Computed values

At the r2SCAN+rVV10 with HSE06 band edges level, a B2 TiTc(100)/cubic RuGe(100) Schottky contact (remark: this method failed a lab check: a barrier's change between two metals on one substrate) shows an electron barrier of 0.33 eV and a hole barrier of 0.22 eV.
According to r2SCAN with hybrid band edges, amorphous Ca0.9Hf0.1O1.1 on 4H-SiC (remark: a learned potential made the glass; this method failed a lab check: barrier for electrons) has an electron barrier of -0.979 eV.
At the r2SCAN with HSE06 band edges level, HfRu on 4H-SiC(0001) (remark: this method failed its lab check) shows an electron barrier of 1.75 eV and a hole barrier of 1.39 eV.
According to r2SCAN+rVV10 with HSE06 band edges, a C15 LuIr2(100)/antiperovskite K3OI(100) Schottky contact (remark: this method failed a lab check: a barrier's change between two metals on one substrate) has an electron barrier of -0.02 eV and a hole barrier of 2.37 eV.
According to r2SCAN with HSE06 band edges, a HfZn2 contact to H-terminated diamond(001) (remark: this method failed its lab check) has an electron barrier of 4.89 eV and a hole barrier of 0.41 eV.
According to r2SCAN+rVV10 with HSE06 band edges, Ru(0001) on Si2N2O(110) (sinoite structure) has an electron barrier of 4.25 eV.
According to r2SCAN+rVV10 with HSE06 band edges, Pm-3m Ti3InN(100) on P63mc InN(11-20) (remark: this method failed a lab check: a barrier's change between two metals on one substrate) has an electron barrier of -0.79 eV and a hole barrier of 1.48 eV.
At the r2SCAN+rVV10 with HSE06 band edges level, I4/mmm TiAl3(112) on F-43m BN(110) (remark: this method failed a lab check: a barrier's change between two metals on one substrate) shows an electron barrier of 2.82 eV and a hole barrier of 2.98 eV.